Simulation summary

rhombohedral Li2ZnCoF6 in R3 by r2SCAN+U -> volume 10.3 Å³ per atom
tetragonal YMg in P4/nmm by r2SCAN -> plasma frequency 2.74 eV, rms Fermi velocity 3.05 ×10⁵ m/s, resistivity times mean free path 23.0 ×10⁻¹⁶ Ω m², lowest plasma frequency 2.33 eV, highest plasma frequency 2.92 eV, resistivity times mean free path along best axis 21.0 ×10⁻¹⁶ Ω m²
triclinic Rb2LaHgF8 in P-1 by r2SCAN -> hole mass (normal to the bc plane) 23 m_e, hole mass (normal to the ab plane) 34 m_e
orthorhombic V12FeGe3 in Pmmm by r2SCAN -> log moment slope with log volume 6.82, hydrostatic bulk modulus 189 GPa
rhombohedral CsLiTl2Cl8 in R32 by HSE06 -> calculated band gap 3.50 eV
TeS2 in Pbcn by r2SCAN+rVV10 shifted to the HSE06 gap -> calculated onset above band gap 0.22 eV, onset of direct absorption at 10 per μm 2.59 eV, direct absorption at 589 nm 0.76 per μm, efficiency of an ideal solar cell 0.5 μm thick by direct absorption 18.3 %
trigonal Ta2WSe2S4 in P3m1 by r2SCAN+rVV10 -> net magnetic moment 0.14 μB per atom
Co2Pd5Pt5 in C2/m by r2SCAN -> site moments (Co) 2.32 μB
Ho2UN4 in Pbam by r2SCAN -> nearest neighbours (U–N) 2.06 Å, nearest neighbours (Ho–N) 2.30 Å
Mg2HfIr3 in Cmmm by r2SCAN -> electrons per atom (filled shells, Hf 5d) 3.1, band centre from the Fermi level (filled shells, Hf 5d) -3.21 eV, electrons per atom (filled shells, Ir 5d) 8.3, band centre from the Fermi level (filled shells, Ir 5d) -2.56 eV
Ca2YWO6 in C2/m by r2SCAN+U -> electron mass (at 4° from the normal to the bc plane) 0.89 m_e, electron mass (along b) 1.4 m_e, electron mass (at 4° from c) 1.5 m_e
La2MgNi4Ga3 in P-4m2 by r2SCAN -> bulk modulus 95 GPa
tetragonal Fr4InSbCl12 in P4/mmm by r2SCAN+rVV10 -> electrons per atom (filled shells, In 5s) 0.8, band centre from the valence band top (filled shells, In 5s) -5.41 eV, electrons per atom (filled shells, In 5p) 1.4, electrons per atom (filled shells, Sb 5s) 1.3, band centre from the valence band top (filled shells, Sb 5s) -11.05 eV, electrons per atom (filled shells, Sb 5p) 2.2
tetragonal CsRb2MnO4 in I-42m by r2SCAN+U -> distance to the next valence band of its spin 0.00 eV
trigonal BaMgIrO6 in P312 by r2SCAN shifted to the HSE06 gap -> calculated onset above band gap 0.16 eV, onset of direct absorption at 10 per μm 1.41 eV, direct absorption at 589 nm 11 per μm, efficiency of an ideal solar cell 0.5 μm thick by direct absorption 27.6 %
monoclinic Na6Br5Cl in C2/m by r2SCAN+rVV10 -> electron density of states mass 0.34 m_e, effective density of conduction states at 300 K 4.9e+18 per cm³, distance to the next conduction band 1.75 eV, hole mass 2.7 m_e, hole density of states mass 5.2 m_e, effective density of valence states at 300 K 2.9e+20 per cm³